First-principles data

Within r2SCAN+rVV10, Na$_{4}$PuSb$_{3}$Te$_{8}$ (R-3m) is found to have a formation energy of -0.7 eV/atom.

Ag3Cu4F12 (C2/m) was studied in r2SCAN+U, where its mean Bader charge (Ag) equals 0.97 e, its mean Bader charge (Cu) equals 1.45 e and its mean Bader charge (F) equals -0.73 e.

InPuF6 (Fm-3m) was studied in r2SCAN+U, where its site moments (Pu) equals 4.39 μB.

Within r2SCAN+rVV10, TlCuZrTe$_{3}$ (P2$_{1}$/m) is found to have a formation energy of -0.7 eV/atom.